DFT results

Compound & Symmetry & System & Theory & Result \\
\hline
Ba$_{3}$Mg$_{2}$ & P4/mmm & (101)-oriented surface, 8.4 Å thin film & HSE06 & electron work function 2.6 eV \\
Ge$_{4}$Sn$_{3}$ & Cm & neutral Ge$_\text{Sn}$ (site 1 of 6), in the tin-rich limit, using a cell of 42 atoms & r²SCAN & energy of formation 0.0 eV \\